Simulation summary

crystal & theory & remark & result \\
\hline
titanium nitride (110)/1L platinum diselenide junction & r2SCAN+rVV10 with HSE06 band edges & the sheet didn't stay whole; this method failed a lab check: a barrier's change between two contacts, against spectra & electron barrier 0.801 eV; hole barrier 0.94 eV \\
Ti$_2$AlN(0001) [P6$_3$/mmc]/barium magnesium tungstate (111) [Fm$\bar{3}$m] contact & r2SCAN+rVV10 with HSE06 band edges & this method failed a lab check: a barrier's change between two metals on one substrate & electron barrier 0.26 eV; hole barrier 4.03 eV \\
zinc telluride (110) [F$\bar{4}$3m] on a magnesium stannide (111) [Fm$\bar{3}$m] substrate & r2SCAN+rVV10 & - & work of separation 0.46 J/m²; shortest distance across 2.74 Å; interface dipole 1.09 eV \\
CaCd$_2$Sb$_2$(0001) [P$\bar{3}$m1] on PZT 50/50 (110) [I4mm] [perovskite (100)] & r2SCAN+rVV10 with HSE06 band edges & - & valence offset (film less substrate) 2.56 eV \\
P-6m2 MoP(10-10) on Ibam Ba2ZnSb2(010) & r2SCAN+rVV10 & this method failed a lab check: work of separation & work of separation 1.01 J/m² \\
P-3m1 Ge2Sb2Te5(0001) on P63/mmc GaSe(0001) & r2SCAN+rVV10 with HSE06 band edges & - & valence offset (film less substrate) 0.74 eV; conduction offset (film less substrate) -0.72 eV \\
Zr2Pd on AlN(000-1) & r2SCAN with HSE06 band edges & this method failed its lab check & electron barrier 0.65 eV; hole barrier 4.96 eV \\
copper(111) on top of germanium dioxide (101) (rutile structure) & r2SCAN+rVV10 & - & spacing 1.24 Å \\
niobium nitride (100) [Fm$\bar{3}$m] on a gallium arsenide (110) [F$\bar{4}$3m] substrate & r2SCAN+rVV10 & - & shortest distance across 2.65 Å; interface dipole -1.83 eV \\
beryllium telluride (110)–scandium monosilicide interface & DFT (r2SCAN) & - & interface energy 0.41 J/m² \\
germanium(100) [Fd$\bar{3}$m] on a HgCdTe$_2$(001) [P$\bar{4}$m2] [zincblende (100)] substrate & r2SCAN+rVV10 & - & work of separation 0.73 J/m²; shortest distance across 2.54 Å; interface dipole 0.17 eV \\
Zn$_{0.25}$Mg$_{0.75}$S$_{0.125}$Se$_{0.875}$/MgTe$_{0.0625}$S$_{0.9375}$ heterostructure (substrate: GaAs(001)) & HSE06 + spin-orbit coupling & - & electron barrier from the first layer into the second 0.261 eV; hole barrier from the first layer into the second 0.185 eV; computed first layer's gap 3.186 eV; computed second layer's gap 3.631 eV \\
NiSi on Si(110), with segregated Se & DFT (r2SCAN) & - & interface energy 1.19 J/m² \\
CuAu(101) on top of aluminum nitride (11$\bar{2}$0) (wurtzite type) & r2SCAN+rVV10 & this method failed its lab check & work of separation 1.97 J/m²; work of adhesion (at most twice the metal's surface energy) 1.97 J/m²; contact angle 66 degrees \\
strontium titanate (110) [Pm$\bar{3}$m] on a lanthanum ferrite (100) [Pnma] substrate & r2SCAN+rVV10 & - & work of separation 2.82 J/m²; shortest distance across 1.95 Å; interface dipole -0.01 eV \\
indium arsenide (110)–chromium monoboride interface & r2SCAN with HSE06 band edges & this method failed its lab check & electron barrier -0.57 eV; hole barrier 0.82 eV \\